DFT results

Task: estimate the transition-state theory on rev-vdW-DF2//r²SCAN+rVV10 result for the reaction O-SiH(NMe2)2* + N2O → O-Si(NMe2)2(OH)* + N2 (oxidant's insertion; following O-H* + SiH(NMe2)3 → O-SiH(NMe2)2* + HNMe2; the grafted Si is bonded to one O of the surface) on α-cristobalite SiO2(101) with 4.9 single silanols per nm² (1.63 nm² cell) (remark: not checked against measurements).
Answer: common logarithm of the barrier-crossing frequency per free site, in s⁻¹, from the gas at 1 Torr and 100 °C -18.0, common logarithm of the barrier-crossing frequency per free site, in s⁻¹, from the gas at 1 Torr and 200 °C -13.5, common logarithm of the barrier-crossing frequency per free site, in s⁻¹, from the gas at 1 Torr and 300 °C -10.5, common logarithm of the barrier-crossing frequency per free site, in s⁻¹, from the gas at 1 Torr and 400 °C -8.4, log10(k/s⁻¹) from the adsorbed state at 100 °C -11.8 and log10(k/s⁻¹) from the adsorbed state at 200 °C -6.7